BPSe4 (P222) | r²SCAN+rVV10 | E(VB) − E(VB−1): 0.19 eV
C14H10ClN3Pd (C2/c) | r²SCAN+rVV10 | E(VB) − E(VB−1): 0.15 eV
Bi2TiO5 (Cmc21) | DFT (r2SCAN) | E(VB) − E(VB−1): 0.13 eV
(NH4)2TeBr6 (Fm-3m) | r²SCAN+rVV10 | E(VB) − E(VB−1): 0.46 eV
CH3Cl3Sn (Pnma) | r²SCAN+rVV10 | E(VB) − E(VB−1): 0.00 eV
Na2ZrSi4O11 (C2/c) | DFT (r2SCAN) | E(VB) − E(VB−1): 0.02 eV
LiAgGeO3 (Pnma) | DFT (r2SCAN) | E(VB) − E(VB−1): 0.00 eV
Mg7(HAsO4)4(AsO4)2 (P-1) | DFT (r2SCAN) | E(VB) − E(VB−1): 0.08 eV
CaMg(SO4)2 (P-3m1) | DFT (r2SCAN) | E(VB) − E(VB−1): 0.10 eV
K2GeBr4 (Fdd2) | r²SCAN+rVV10 | E(VB) − E(VB−1): 0.04 eV
Ca3CdCl8 (R-3m) | r²SCAN+rVV10 | E(VB) − E(VB−1): 0.00 eV
RbNaCu2I4 (I222) | r²SCAN+rVV10 | E(VB) − E(VB−1): 0.47 eV
In2SnSe4 (P-42m) | r²SCAN+rVV10 | E(VB) − E(VB−1): 1.43 eV
C26H26BrN3O3 (P1) | r²SCAN+rVV10 | E(VB) − E(VB−1): 0.21 eV
MgHgSe2 (I-42d) | r²SCAN+rVV10 | E(VB) − E(VB−1): 0.00 eV
AlF3 (Im-3) | DFT (r2SCAN) | E(VB) − E(VB−1): 0.00 eV
RbTbP4O12 (P21/c) | DFT (r2SCAN) | E(VB) − E(VB−1): 0.00 eV
C12H26N6O8 (P-1) | r²SCAN+rVV10 | E(VB) − E(VB−1): 0.01 eV
C7H7NO5U (P-1) | r²SCAN+rVV10 | E(VB) − E(VB−1): 0.16 eV
C6H12N2O7P2 (P-1) | r²SCAN+rVV10 | E(VB) − E(VB−1): 0.08 eV
Cs2Tb2HfTe6 (C2/m) | r²SCAN+rVV10 | E(VB) − E(VB−1): 0.00 eV
Rb2AgAsCl6 (Fm-3m) | r²SCAN+rVV10 | E(VB) − E(VB−1): 0.99 eV
C14H15NO4 (P-1) | r²SCAN+rVV10 | E(VB) − E(VB−1): 0.01 eV
La2CuSbS5 (Ima2) | DFT (r2SCAN) | E(VB) − E(VB−1): 0.00 eV
Ag3Bi3GeS8 (R-3m) | DFT (r2SCAN) | E(VB) − E(VB−1): 0.10 eV
TeSe2 (P-3m1) | r²SCAN+rVV10 | E(VB) − E(VB−1): 0.84 eV
SbO(SO4) (P-1) | DFT (r2SCAN) | E(VB) − E(VB−1): 1.15 eV
C14H18N4O3 (P-1) | r²SCAN+rVV10 | E(VB) − E(VB−1): 0.01 eV
HoTmAg2Te4 (Cmm2) | r²SCAN+rVV10 | E(VB) − E(VB−1): 0.16 eV
C15H11NO3S (P-1) | r²SCAN+rVV10 | E(VB) − E(VB−1): 0.04 eV
C12H12Cl2GaN (P21) | r²SCAN+rVV10 | E(VB) − E(VB−1): 0.00 eV
Sr2GeO4 (P21/c) | DFT (r2SCAN) | E(VB) − E(VB−1): 0.00 eV